r²SCAN gives boron trioxide [P1, No. 1] a heat of formation of -2.52 eV/atom. As measured, B2O3 (phase not stated) has a formation enthalpy of -1273 kJ/mol (298 K).